Calculated properties

DFT (r2SCAN) run on amorphous InGaZnO4 (cooled at 3 K/ps), In atom (bonded to 5 O; 3.51 Å from the defect) at interstitial H (charge -1; as H on metal; nearest metals Zn at 1.6 Å, Zn at 1.7 Å, Ga at 2.7 Å, In at 2.9 Å and In at 3.3 Å) (remark: such values missed their lab check, which had only other elements; a learned potential made the glass; usually not the lowest form at this charge) finished: quadrupole coupling C_Q of ¹¹⁵In = -66 MHz, field-gradient asymmetry η = 0.54